{"formula": "C", "sg": "Fd-3m", "case": "As on C's site next to As on C's site", "xc": "HSE06 hybrid DFT", "μ_spin(q = +1) [Bohr magnetons]": 1}
{"formula": "monoclinic HfO2", "sg": "P21/c", "case": "Ba on Hf's site next to C on O's site", "xc": "HSE06 hybrid DFT", "remark": "the host may rearrange around Ba_Hf–C_O(+6); Ba_Hf–C_O(+6) may not be converged", "μ_spin(q = +6) [Bohr magnetons]": 0}
{"formula": "rhombohedral lanthanum aluminium oxide", "sg": "R3̄c, no. 167", "case": "Hf_Al-F_O pair", "xc": "HSE06 hybrid DFT", "μ_spin(q = +2) [Bohr magnetons]": 0, "μ_spin(q = +1) [Bohr magnetons]": 1}